{"formula": "CoNiPdPt", "sg": "Cmmm", "case": "+1.5% uniaxial strain along [001]", "xc": "DFT (PBE)", "d_max from Pd to its first coordination shell [Å]": 2.803, "average lateral strain [%]": -0.453}
{"formula": "AlAuCl4", "sg": "C2/m", "case": "at 3 GPa", "xc": "PBE+D3(BJ)", "theoretical Eg^dir [eV]": 1.914}
{"formula": "Ge5Sn7", "sg": "Pmm2", "xc": "PET-OMAD-S (machine-learned potential)", "Voigt–Reuss–Hill shear modulus [GPa]": 22.06, "VRH Young's modulus [GPa]": 57.20}
{"formula": "NbS4Se4TaW2", "sg": "P-6m2", "xc": "hybrid DFT (HSE06)", "theoretical electronic band gap [eV]": 0.00}
{"formula": "CGe2Sn3", "sg": "I-4m2", "xc": "PET-OMat-S (machine-learned potential)", "min. optical phonon freq. at Γ (imag. as negative) [cm-1]": 46.55}
{"formula": "C5Si4Sn", "sg": "I-4m2", "case": "+3.38% shear strain between [110] and [001]", "xc": "DFT (PBE)", "theoretical Eg^dir [eV]": 1.206}
{"formula": "CSi", "sg": "P-6m2", "xc": "GFN1-xTB (tight binding)", "near-Fermi-level density of states (DOS, window half-width ≈ 0.2 eV) [states/eV per atom]": 0.402, "average band velocity magnitude at EF [10⁵ m/s]": 5.727, "energy per atom referenced to the P63/mmc structure [meV/atom]": 943.4}
{"formula": "AlTi", "sg": "P-6m2", "case": "-0.8% biaxial strain in the (11-20) plane", "xc": "EAM (force field)", "remark": "without LO-TO splitting", "maximum zone-center phonon frequency (no LO-TO splitting) [cm-1]": 287}
{"formula": "A-type Gd2O3", "case": "-1.5% uniaxial strain along [1-100]", "xc": "DFT (PBEsol)", "maximum spin magnetic moment on a single atom [μB]": 6.757, "ΔE vs. the undeformed cell [meV/atom]": 1.026, "uniaxial normal stress (compression negative) [GPa]": -1.539}
{"formula": "Ir3O8Ru", "sg": "R-3", "xc": "AM05", "volume per atom [Å3/atom]": 9.5}
{"formula": "zincblende SiSn", "xc": "rev-vdW-DF2", "remark": "without LO-TO splitting", "maximum zone-center phonon frequency (no LO-TO splitting) [cm-1]": 333}
{"formula": "sulvanite-type Cu3NbS4", "case": "+2% uniaxial strain along [001]", "xc": "DFT (PBEsol)", "density [g cm⁻³]": 4.196, "⟨dNN⟩ [Å]": 2.320, "distance from sulfur to the closest atom in its first coordination shell [Å]": 2.305, "d_max from S to its first coordination shell [Å]": 2.353, "average lateral strain [%]": -0.236}
{"formula": "BiCoLa2Ni", "sg": "Pbam", "xc": "DFT (PBE)", "maximum spin magnetic moment on a single atom [μB]": 0.930}
{"formula": "Ba3O9SnTi2", "sg": "P4/mmm", "case": "+1.6% uniaxial strain along [001], other dimensions held", "xc": "PET-OMat-S (machine-learned potential)", "ΔE vs. the undeformed cell [meV/atom]": 2.754, "uniaxial normal stress (compression negative) [GPa]": 3.930}
{"formula": "O4SeTeY4", "sg": "C2/m", "xc": "LAK", "hole eff. mass (directional harmonic avg.) [m_0]": 0.452}
{"formula": "Ge2HfO8Zr", "sg": "P2", "case": "+3.38% shear strain between [010] and [001]", "xc": "DFT (r2SCAN)", "conduction-band effective mass [m_0]": 0.50}